compound  system  method  remark  result
amorphous phase of In-Ga-Zn-O with 4:2:3 cation stoichiometry  O atom (bonded to 2 In and 1 Ga; 3.39 Å from the defect) at interstitial H (charge -1; as H on metal; nearest metals In at 1.8 Å, In at 2.2 Å, Zn at 2.4 Å, In at 2.5 Å and In at 3.1 Å)  HSE06 on r2SCAN geometries  such values missed their lab check; a learned potential made the glass; usually not the lowest form at this charge  ¹⁷O NMR quadrupolar coupling parameter C_Q 4.68 MHz
amorphous InGaZnO₄  O atom (neighbours In at 2.16 Å (which has 4 O), Zn at 2.16 Å (5 O), In at 2.17 Å (5 O), In at 2.37 Å (6 O); 2.69 Å from the defect) at an O vacancy holding one H (charge +1; as H on metal; the missing O was bonded to 3 In and 1 Zn; nearest metals Zn at 1.9 Å, In at 2.0 Å, In at 2.4 Å, In at 2.4 Å and Ga at 3.5 Å)  LAK on r2SCAN geometries  such values missed their lab check; a learned potential made the glass; the sign means little, as η is near 1  ¹⁷O NMR quadrupolar coupling parameter C_Q 3.15 MHz; asymmetry ηQ of the quadrupole coupling tensor 0.91
amorphous Ga2O3  O atom (bonded to 3 Ga; 3.79 Å from the defect) at interstitial H (charge +1; as a hydroxyl; nearest metals Ga at 2.4 Å, Ga at 2.5 Å, Ga at 2.7 Å, Ga at 3.1 Å and Ga at 3.3 Å)  LAK on r2SCAN geometries  such values missed their lab check; a learned potential made the glass; includes a lasting rearrangement of the glass  ¹⁷O NMR quadrupolar coupling parameter C_Q 5.79 MHz
amorphous phase of In-Ga-Zn-O with 1:1:2 cation stoichiometry  O atom (bonded to 1 In and 3 Zn; 3.24 Å from the defect) at an O vacancy (charge +2; the missing O was bonded to 1 Ga and 2 Zn; nearest metals Zn at 2.4 Å, Zn at 2.5 Å, Ga at 3.0 Å, Zn at 3.6 Å and Zn at 3.6 Å)  HSE06 on r2SCAN geometries  such values missed their lab check; a learned potential made the glass  ¹⁷O NMR quadrupolar coupling parameter C_Q 1.46 MHz
amorphous phase of In-Ga-Zn-O with 1:2:1 cation stoichiometry  O atom (bonded to 1 In and 2 Ga at 1.81 to 2.19 Å), defect-free, melt-quenched sample 3  HSE06 on r2SCAN geometries  such values missed their lab check; a learned potential made the glass  ¹⁷O NMR quadrupolar coupling parameter C_Q 5.82 MHz
amorphous In-Zn oxide (In:Zn = 5:1)  O atom (bonded to 3 In; 3.97 Å from the defect) at interstitial H (charge -1; as a hydroxyl; nearest metals In at 2.4 Å, In at 2.7 Å, In at 2.7 Å, In at 2.7 Å and In at 2.8 Å)  HSE06 on r2SCAN geometries  such values missed their lab check; a learned potential made the glass; it may ionize in a larger cell; metals trap two of the electrons, and in HSE06 such forms are almost never as stable as charge +1  ¹⁷O NMR quadrupolar coupling parameter C_Q 5.69 MHz
amorphous phase of In-Ga-Zn-O with 3:1:1 cation stoichiometry  O atom (bonded to 3 In and 1 Zn; 3.38 Å from the defect) at an O vacancy (charge +2; the missing O was bonded to 2 In and 2 Zn; nearest metals In at 2.2 Å, In at 2.3 Å, Zn at 2.4 Å, Zn at 2.8 Å and Zn at 3.0 Å)  LAK on r2SCAN geometries  such values missed their lab check; a learned potential made the glass  ¹⁷O NMR quadrupolar coupling parameter C_Q -1.84 MHz
amorphous In-Zn oxide (In:Zn = 1:3)  O atom (bonded to 1 In and 3 Zn; to 1 In and 4 Zn without the defect; 3.40 Å from the defect) at an O vacancy holding one H (charge -1; as H on metal; the missing O was bonded to 4 Zn; nearest metals Zn at 1.3 Å, Zn at 1.7 Å, Zn at 1.7 Å, Zn at 2.8 Å and In at 3.3 Å)  DFT-r2SCAN  such values missed their lab check; a learned potential made the glass; it may ionize in a larger cell; metals trap two of the electrons, and in HSE06 such forms are almost never as stable as charge +1; includes a lasting rearrangement of the glass  ¹⁷O NMR quadrupolar coupling parameter C_Q 5.22 MHz; asymmetry ηQ of the quadrupole coupling tensor 0.34